We ran HSE on Ba2HfNbO6 in Fm-3m and found that its density of states within about 0.4 eV of the Fermi energy is 0.197 states/eV per atom. When Bi4Te3S3 in Pmn21 is calculated with rev-vdW-DF2, the average volume per atom is 31 Å³ per atom. When a two-dimensional structure of AsSeCl in P6_3mc (2 layers thick) is calculated with LDA, the computed band gap is 0.6 eV. When the neutral germanium self-interstitial (Ge_i) in Rh2Zn4GeSi in P-6m2 (32-atom cell, μ_i = μ_i(pure element)) is calculated with GGA-PBEsol, the defect formation energy is 1.6 eV. When Ge3AsP2 in C2/m is calculated with r2SCAN+D3(BJ), the lattice parameter a is 15.71 angstrom, the lattice constant b is 3.676 angstrom, the unit-cell parameter c is 9.422 angstrom, the density is 4.449 g cm⁻³, the mean nearest-neighbour (NN) spacing is 2.355 angstrom and the β (conventional cell) is 103.3 deg. We ran r²SCAN on the (100) CoGaGe surface in P4/nmm (film thickness 7.8 Å) and found that its workfunction is 4.9 eV. When the (010) Ca2GeS4 surface in Fddd (film thickness 12.1 Å) is calculated with HISS+SOC, the computed E_g (direct) is 3.784 eV. When PtAu3Pd2Cu6 in I4mm is calculated with PET-OMat-S (machine-learned potential), the formation enthalpy is -0.1 eV atom⁻¹. We ran GGA-PBEsol on CsScGeBr6 in P312 and found that its computed E_g (direct) is 2.734 eV. When Sc2HfGa in P4/mmm is calculated with HSE, the density of states within about 0.2 eV of the Fermi energy is 0.715 states/eV per atom. We ran r²SCAN on CaIr2RhAl4 in R-3m and found that its formation enthalpy is -0.9 eV atom⁻¹. We ran GGA-PBEsol on AgAl3In2Se8 in P-4 and found that its polycrystalline P-wave velocity is 3.401 km/s, its isotropic aggregate V_S is 1.874 km/s and its elastic Debye temperature θ_D is 210.8 K. When GdCu4In in F-43m is calculated with HSE, the computed HOMO-LUMO gap is 0.000 eV. We ran r2SCAN-L on the (110) InSnI3 surface in C2/m (film thickness 8.6 Å) and found that its electron affinity χ is 3.3 eV. We ran GGA-PBEsol on NiAu in P4/nmm and found that its average volume per atom is 14 Å³ per atom. When the (100) Ca3Pt2Au surface in Cmmm (film thickness 4.9 Å) is calculated with GGA-PBEsol, the density of states within about 0.2 eV of the Fermi energy is 0.220 states/eV per atom. We ran r2SCAN+rVV10 on ζ′-Au5Sn and found that its density of states within about 0.4 eV of the Fermi energy is 0.256 states/eV per atom. When a neutral aluminum-on-barium antisite defect (AlBa) in BaAlBO3F2 in P6_3/m (48-atom simulation cell) is calculated with r2SCAN0, the computed HOMO-LUMO gap is 3.949 eV, the total spin moment per cell is 1 μ_B and the maximum local spin moment is 0.162 μ_B. We ran PET-OMat-S (machine-learned potential) on the (110) Ag2GeS2Se surface in Cmc2_1 (film thickness 12.0 Å) and found that its surface energy σ is 0.2 J/m². We ran r²SCAN on a neutral arsenic-on-aluminum antisite defect (AsAl) (site 2 of 2) in Ga2Al3As5 in C2 (40-atom simulation cell) and found that its average outward relaxation of the first-neighbor shell around the defect is 0.147 angstrom and its greatest distance moved by any host atom is 0.162 angstrom. When La4Te3S5 in P2 is calculated with optB88-vdW, the density of states within about 0.4 eV of the Fermi energy is 0.079 states/eV per atom. When the (100) Pt2NiCu3 surface in C2/m (film thickness 15.6 Å) is calculated with r²SCAN, the mean nearest-neighbour (NN) spacing is 2.531 angstrom, the separation of the film's two opposite outermost atomic planes is 14.24 angstrom and the shortest interatomic distance is 2.491 angstrom. We ran r²SCAN on Fe4Pt5Ni in P4/mmm and found that its C13 is 174.2 GPa, its C33 is 307.2 GPa, its C44 is 109.4 GPa, its maximum local spin moment is 3.298 μ_B, its VRH Poisson's ratio is 0.320 and its polycrystalline P-wave velocity is 4.721 km/s. We ran BEEF-vdW on aluminum incorporated on the silicon sublattice (AlSi) (next to 4 Co and 6 Si) in MoRuCoSi3 in R3m (1 out of 18) and found that its density of states within about 0.4 eV of the Fermi energy is 0.391 states/eV per atom. We ran GGA-PBEsol on antimony incorporated on the zinc sublattice (SbZn) in stannite Cu2ZnSiTe4 in I-42m (1 out of 4) and found that its computed HOMO-LUMO gap is 0.000 eV. We ran HSE on Sn substituting for Si in chalcopyrite ZnSiP2 in I-42d (10% Sn) and found that its lattice parameter a is 5.427 angstrom, its unit-cell parameter c is 10.56 angstrom, its average nearest-neighbor distance at the 4-coordinate dopant site is 2.477 angstrom and its per-atom volume change ΔV/V_0 is 1.790 %. We ran GGA-PBEsol on Cs2TeI4 in I4/mmm and found that its elastic Debye temperature θ_D is 94.06 K. When AgAlO2 in I-42d is calculated with HSE, the formation enthalpy is -2.0 eV atom⁻¹. When CrPdAgAu in Pmmm is calculated with HSE, the total magnetic moment per atom is 1.1 Bohr magnetons per atom. We ran r²SCAN on Sn6Si3Ge in Cm and found that its average distance d_avg from Si to the 4 nearest atoms is 2.522 angstrom and its average distance d_avg from Ge to the 4 nearest atoms is 2.599 angstrom. We ran r²SCAN on the (100) ScNbSi surface in P4/nmm (film thickness 9.6 Å) and found that its mean nearest-neighbour (NN) spacing is 2.709 angstrom, its separation of the film's two opposite outermost atomic planes is 7.662 angstrom and its shortest interatomic distance is 2.648 angstrom. When Mo substituting for Hf (8-fold site) in Hf5Si3 in P-31m (1 in 30) is calculated with LDA, the density of states within about 0.4 eV of the Fermi energy is 0.498 states/eV per atom.